First-principles data

When ordered Cs$_{0.5}$K$_{0.5}$NaTe (No. 164) is calculated with sX-LDA, the calculated smallest direct gap is 2.159 eV. When a neutral Sr-on-La antisite (site 1 of 2) in Sr3La3Si4 (C2) (30-atom cell) is calculated with r2SCAN, the mean outward shift of the defect site's first shell of neighbours is 0.061 Å and the largest shift of a host atom is 0.078 Å. We ran SevenNet-0 (machine-learned potential) on Pd$_{3}$AgCu$_{3}$AuIn$_{4}$ (No. 156) and found that its volume is 17.2 Å³ per atom. We ran HSE06@PBE on ordered KO$_{3}$I$_{0.5}$Cl$_{0.5}$ (No. 6) and found that its calculated band gap is 4.98 eV. We ran HISS on MnCo$_{4}$Al$_{5}$ (No. 123) and found that its calculated band gap is 0.00 eV. We ran PBEsol on CaTaGe (101) (No. 129) (7.2 Å film) and found that its surface energy is 1.77 J/m². When MgRhSb (110) (No. 216) (10.9 Å film) is calculated with PET-OMat-S (machine-learned potential), the surface energy is 0.88 J/m². When ordered Cd$_{0.5}$Zn$_{0.5}$S (No. 8) is calculated with BEEF-vdW (remark: doubtful: it includes the strain energy of another functional's geometry), the formation energy is -0.76 eV per atom. We ran v2-sregTM on IrZn$_{2}$Ge (0001) (No. 194) (8.2 Å film) and found that its work function is 3.93 eV. When Ru$_{2}$Co$_{3}$Al$_{5}$ (101) (No. 123) (11.3 Å film) is calculated with r²SCAN+rVV10, the calculated band gap is 0.00 eV. When FePt$_{2}$Ni (100) (No. 119) (7.4 Å film) is calculated with PBEsol, the density of states within about 0.2 eV of the Fermi level is 1.139 states/eV per atom, the spin polarisation near the Fermi level is -45.87 % and the largest spin moment on one atom is 3.185 μB. When Cs$_{2}$PtP$_{2}$ (No. 15) is calculated with SOGGA11, the calculated widest gap near the Fermi level is 0.980 eV and the calculated gap between filled and empty levels is 0.980 eV.